Computed values

With r2SCAN ΔSCF on HSE06 geometries, we obtain for an N atom (bonded to 1 Al at 1.89 Å and 3 Ga at 1.95 to 1.96 Å; 5.9 Å into the Al0.25Ga0.75N from the interface at the N face (000-1) of Al0.25Ga0.75N) in a stack of Al<sub>0.25</sub>Ga<sub>0.75</sub>N/Si<sub>3</sub>N<sub>4</sub> heterostructure formed on the polar surfaces of Al<sub>0.25</sub>Ga<sub>0.75</sub>N (remark: atoms' shifts narrowly missed their lab check; one small model of the interface) a N 1s CLS vs. mean BE inside Al<sub>0.25</sub>Ga<sub>0.75</sub>N of -0.02 eV.
With transition-state theory on optB88-vdW//r2SCAN+rVV10, we obtain for H2O adsorbed on a full inhibitor layer of ethanol (bound by EtOH + OH* → C2H5O* + H2O; 5.9 per nm²) on amorphous HfO2 with 6.7 OH per nm² (1.19 nm² cell, gas at 10 Pa) (remark: r2SCAN+rVV10 missed its lab check on layers' densities and losses; one patch of a glass that a learned potential made; the reference surface relaxed to a lower form) a log10 of the equilibrium fractional coverage of the molecular (non-dissociated) precursor state at 250 °C, ignoring its reactions of -2.6.
With HSE06 on r2SCAN geometries, we obtain for a Zn atom (bonded to 4 O; 3.18 Å from the defect) at an O vacancy (charge 0; the missing O was bonded to 2 In and 2 Zn; nearest metals Zn at 1.6 Å, In at 2.0 Å, Zn at 2.2 Å, In at 2.6 Å and Zn at 2.7 Å) in a-InZnO (In:Zn = 1:3) (remark: such values missed their lab check; a learned potential made the glass; it may ionize in a larger cell) an electric quadrupole interaction constant C_Q(⁶⁷Zn) of 16.2 MHz.
With r2SCAN meta-GGA, we obtain for a melt-quenched W<sub>2</sub>B interlayer about 10 Å thick between bcc Mo(110) electrodes (mean over 3 small models, layers listed bottom up, close-packed rows aligned) (remark: this method missed its lab check; a learned potential made the glass) a rigid work of separation at the weakest rigid cut of 6.06 J m-2 and a relaxed W<sub>sep</sub>, weakest rigid-cut plane of 5.70 J m-2.
Calculations on a lone molybdenum adatom on a pseudomorphic Pd monolayer film on Cu(100) with transition-state theory on PBEsol with r2SCAN+rVV10's prefactor (remark: not checked against measurements; the adatom is metastable, as it's lower once it enters or rearranges the surface; the adatom is partly embedded, or the surface buckles under it; probably depends on the cell's size; functionals disagree on its spin; the added element's arrangement is assumed; the prefactor is assumed, and may be tenfold off) yield a Γ<sub>ex</sub> per path for adatom exchange with a surface atom at 25 °C of 16000 s⁻¹, a Γ<sub>ex</sub> per path for adatom exchange with a surface atom at 100 °C of 770000 s⁻¹, a Γ<sub>ex</sub> per path for adatom exchange with a surface atom at 250 °C of 6.5e+07 s⁻¹ and a Γ<sub>ex</sub> per path for adatom exchange with a surface atom at 400 °C of 7.6e+08 s⁻¹.
Calculations on a substitutional B impurity at the Al site (B<sub>Al</sub>) in sapphire (Al<sub>2</sub>O<sub>3</sub>) with r2SCAN meta-GGA yield a boron Bader net charge at a total defect charge of 0 of 2.43 e, a boron Bader net charge at a total defect charge of -1 of 1.68 e and a boron Bader net charge at a total defect charge of -2 of 0.89 e.
Calculations on the reaction SiH2Cl2(g) → SiH2Cl* + Cl* (dissociative adsorption; SiH2Cl goes to the Ge rest atom and Cl to the Ge adatom) at an adatom and the nearest rest atom (bare Ge and bare Ge) on clean Ge(111)-2×2 with adatoms (1.66 nm² cell) with transition-state theory on rev-vdW-DF2//r2SCAN+rVV10 (remark: r2SCAN+rVV10 missed its lab check on barriers) yield a log10(rate/s⁻¹) per free site from the gas at 1 Torr, 300 °C of -1.1, a log10(rate/s⁻¹) per free site from the gas at 1 Torr, 400 °C of -0.7, a log10(rate/s⁻¹) per free site from the gas at 1 Torr, 500 °C of -0.5, a log₁₀ of the first-order rate constant for reaction from the adsorbed state, in s⁻¹, at 300 °C of 6.8, a log₁₀ of the first-order rate constant for reaction from the adsorbed state, in s⁻¹, at 400 °C of 7.5 and a log₁₀ of the first-order rate constant for reaction from the adsorbed state, in s⁻¹, at 500 °C of 8.0.
With PBEsol ΔSCF on r2SCAN+rVV10 geometries, we obtain for an O atom (in OH; bonded to H, and to 3 Ta of the surface) of reacted acetic acid (split into C2H3O (on Ta) and OH (on Ta)) on adsorbate-free Ta (110) facet (coverage 0.81 × 10¹⁴ cm⁻²) (remark: other products may be lower) an E<sub>B</sub>(O 1s) (E<sub>F</sub> = 0, calibrated to one experimental line) of 532.83 eV.